Calculated properties

| Crystal | Space group | System | Functional | Remark | Result |
|---|---|---|---|---|---|
| In5AlAsSb5 | Cm | neutral In-on-Sb antisite (site 4 of 5), 36-atom cell, from the pure elements | r2SCAN+SOC | doubtful: it includes the strain energy of another functional's geometry | E_form 1.62 eV |
| Mg4ZnSe5 | R3m | (11-20) surface, 8.3 Å film | r²SCAN | - | EA 3.23 eV |
| KAg3ClF5 | Pm | - | r²SCAN | - | mass per unit volume 4.591 g/cm³; mean NN distance 2.205 Å; unit cell dimension a 6.978 Å; length of lattice vector b 3.711 Å; c-axis lattice parameter 7.440 Å; conventional-cell β 112.2 degrees |
| Ni5As2 | Ibam, #72 | - | GGA-PBEsol | - | DOS within ~0.4 eV of EF 0.666 states/eV per atom |
| NpOS | P4/nmm, #129 | - | GGA-PBEsol | doubtful | DOS within ~0.2 eV of EF 2.115 states/eV per atom; spin polarisation in the vicinity of the Fermi level 99.93 % |
| Ba2FeBiO6 (110) | Fm-3m, #225 | thickness t = 8.7 Å | GGA-PBEsol | not the ground state | E_surf 0.84 J/m² |
| TaMn4Al3 (110) | P4/mmm, #123 | thickness t = 8.5 Å | r2SCAN+rVV10 | - | DOS within ~0.2 eV of EF 0.613 states/eV per atom; spin polarisation in the vicinity of the Fermi level -31.83 %; largest local spin magnetic moment μ_spin 3.805 Bohr magnetons |
| hexagonal BaFeO3 | - | Ir substitutional on Fe (Ir(Fe)) (site 1 of 2), 1-in-6 replacement | LDA | doubtful: it includes the strain energy of another functional's geometry | substitutional energy 3.48 eV |
| chalcopyrite silver aluminum sulfide | I-42d, #122 | Sn substitutional on Ag (Sn(Ag)), 1-in-8 replacement | DD-r2SCANH | - | calculated E_gap (HOMO-LUMO) 0.000 eV |
| CaLa2AgAu5 | Amm2, #38 | - | r²SCAN | - | E_form -0.75 eV/atom |
| CrGaSe3 | Cmc21, #36 | - | sX-LDA | doubtful: the run may have ended in a false, metastable or unconverged electronic or spin state | calculated band gap 0.46 eV |
| AuCu2GaS4 | I-42m, #121 | As substitutional on S (As(S)), 1-in-16 replacement | HSEsol | - | DOS within ~0.4 eV of EF 0.421 states/eV per atom |
| Co3AuSn2 | P-3m1 | (10-10) surface, 3.7 Å film | GGA-PBEsol | - | magnetic moment 0.78 μB per atom |
| Mg4IrCu2 | - | (0001) film, about 14 Å thick (on the ordered crystal's own axes), with In for the outermost Mg | GGA-PBEsol | - | DOS within ~0.2 eV of EF 0.452 states/eV per atom |
| ordered In0.5Al0.5As0.5Sb0.5 (110) | Pmn21, #31 | thickness t = 11.2 Å | LDA | doubtful: it includes the strain energy of another functional's geometry | E_surf 0.60 J/m² |
| Ca3Ga4Al2 | C2/m, #12 | neutral C interstitial defect (C(i)), 27-atom simulation cell, with respect to the elemental phases | r2SCAN+SOC | doubtful: it includes the strain energy of another functional's geometry | E_form 1.62 eV |
| Sr5Ge2Sb | Fmmm, #69 | neutral Sr vacancy (V(Sr)) (9-fold site), 32-atom simulation cell, with respect to the elemental phases | SCAN+rVV10 | doubtful: it includes the strain energy of another functional's geometry | E_form 1.84 eV |
| AlP (aluminum phosphide) | P42/mnm, #136 | (001) face, thickness t = 11.7 Å | HISS | - | EA 3.48 eV |
| Li3AlGa2O6 (010) | Cm, #8 | thickness t = 13.8 Å | r²SCAN | - | IP 6.12 eV |
| MoCuAl4 | I4/mmm, #139 | In substitutional on Al (In(Al)), 1-in-16 replacement | r²SCAN | - | substitutional energy 0.49 eV |
| Co2Ge3 | C2/c, #15 | - | r²SCAN | - | DOS within ~0.2 eV of EF 0.393 states/eV per atom |
| CaZnAl (100) | Imm2, #44 | thickness t = 9.0 Å | HSE | doubtful: it includes the strain energy of another functional's geometry | E_surf 1.06 J/m² |
| SrRhBi | P21/m, #11 | - | GGA-PBEsol | - | DOS within ~0.2 eV of EF 0.532 states/eV per atom |
| HgTeO3 (mercury(II) tellurite) | P-1, #2 | - | HSE | - | calculated largest energy gap near the Fermi level 3.720 eV; calculated E_gap (HOMO-LUMO) 3.720 eV |
| Zr3RhNi2Ga3 | P-62m | - | MACE-MPA-0 (machine-learned potential) | - | volume 16.3 Å³ per atom |
| In3Ga3P2SbAs3 | P1, #1 | - | GGA-PBEsol | - | E_form -0.20 eV/atom |
| In4BSb5 | Cm | - | r²SCAN | - | unit cell dimension a 7.720 Å; length of lattice vector b 22.32 Å; c-axis lattice parameter 4.426 Å |
| CsAuC2 | P4/mmm | (110) surface, 16.7 Å film | GGA-PBEsol | - | EA 2.96 eV |
| Pt3Se4 | R-3m | neutral C interstitial, 28-atom cell | rVV10 | - | DOS within ~0.4 eV of EF 0.395 states/eV per atom |
| Sc5Ir3 | P-1, #2 | neutral H interstitial defect (H(i)), 32-atom supercell, Sc-rich conditions | r²SCAN | - | E_form -0.43 eV |
| FePd7 | I4/mmm, #139 | neutral Fe antisite on the Pd site (Fe(Pd)) (next to 4 Fe and 8 Pd), 32 atoms per supercell | GGA-PBEsol | - | DOS within ~0.4 eV of EF 1.075 states/eV per atom; spin polarisation in the vicinity of the Fermi level -18.09 %; net spin magnetization integrated over the cell 23.71 Bohr magnetons; largest local spin magnetic moment μ_spin 3.285 Bohr magnetons |
| LiIrPb2O6 | R3 | neutral Li interstitial, 30-atom cell, from the pure elements | SevenNet-0 (machine-learned potential) | - | E_form -2.37 eV |